Computed values

Calculations on Ca4ZnO5 (I4, tetragonal) with vdW-DF-cx yield a formation energy per atom of -2.92 eV per atom.
Calculations on Cu5As (Cmmm) with DFT-LDA (remark: doubtful: it includes the strain energy of another functional's geometry) yield a formation energy per atom of 0.02 eV per atom.